Computed values

crystal, symmetry, system, method, remark, result
CH3CH2CCH adsorbed on Co/Si-terminated CoSi2(110), -, -, rev-vdW-DF2, -, shortest C–Si bond length between adsorbate and surface 1.88 Å; shortest C–Co bond length between adsorbate and surface 2.07 Å; longest intra-adsorbate C-C bond length 1.53 Å
tetragonal iridium oxide (IrO₂), P4₂/mnm, "boron hopping between interstitial positions, along [001], the fastest diffusion direction, p(B₂H₆) = p(H₂) = 1 bar, assuming a dilute solution and no compound formation", r2SCAN + harmonic transition-state theory, "not checked against measurements; beyond the dilute limit, so only a formal value", log₁₀[Φ/(atoms m⁻¹ s⁻¹)] at 100 °C 15.1; log₁₀[Φ/(atoms m⁻¹ s⁻¹)] at 400 °C 20.7; log₁₀[Φ/(atoms m⁻¹ s⁻¹)] at 800 °C 23.4
HF-loaded (7.6 per nm²) GaN(0001) with 75 % F coverage relative to top-layer Ga, -, "removal of one surface atom as NH3(g), periodic surface cell, 1.05 nm² in area", RPBE//r2SCAN+rVV10, "not checked against measurements; a rebuilt layer, which a real surface needn't reach; an upper bound; the polar slab has an unscreened field", "lowest removal energy found among the sites, with any ligands supplied by the surface 1.18 eV"
Hf(CpH)CpCl adsorbed on Hf/N-terminated HfN(100), -, -, rev-vdW-DF2, -, longest intra-adsorbate C-C bond length 1.55 Å; d_Hf–Cl of the adsorbed species 2.56 Å
Si-terminated ZrSi₂(021) with one Si atom in the surface plane replaced by As, -, c < a < b setting, rev-vdW-DF2, -, As height above the topmost atoms of the clean surface 0.05 Å; off-centre displacement of the arsenic atom 0.06 Å; minimum As–Si interatomic distance 2.42 Å; minimum As–Zr interatomic distance 2.85 Å; Bader effective charge of As -0.94 e; largest host-lattice atomic displacement u_max 0.04 Å
reaction Al(N(CH3)2)3* → Al(N(CH3)2)2* + N(CH3)2* on Al/Ni-terminated NiAl(110) precovered with 2.4 acac per nm², -, "1.64 nm² cell, acac: acetylacetonate", harmonic transition-state theory on optB88-vdW//rev-vdW-DF2, "the same calculation in rev-vdW-DF2 missed its lab check on clean surfaces' barriers; may be too fast, as any rise to the separated fragments isn't counted", "200 °C forward rate constant, log10(k/s⁻¹) 4.4; 300 °C forward rate constant, log10(k/s⁻¹) 5.9; 400 °C forward rate constant, log10(k/s⁻¹) 6.9; log10 of the reactive uptake coefficient at 300 °C, excluding site blocking by the layer -9.9"
SiHOC(CF₃)(CHC(CF₃)(O)) adsorbed on the Rh(100) surface, -, -, rev-vdW-DF2, "this method missed its lab check; some starts fell apart, so it may be short-lived", "formation energy relative to H₂O(g), CH₄(g), SiH₄(g), HF(g) and H₂(g) 5.77 eV"
bixbyite indium(III) oxide, Ia-3, "oxygen–gallium defect pair (Oᵢ–Ga_In), charge +1, spin 1/2, on the In site with 6 O at a mean 2.19 Å, about C1 symmetry, nucleus: O with 1 O at 1.32 Å and 2 In at 2.23 Å, 1.32 Å from the atom with the most spin", r2SCAN on HSE06 geometries, in a test radical the isotropic part was over 25% off the all-electron value, isotropic hyperfine interaction with the oxygen-17 nucleus -47.9 MHz; electron–nuclear dipolar coupling constant T for ¹⁷O (A∥ = A_iso + 2T) -61.8 MHz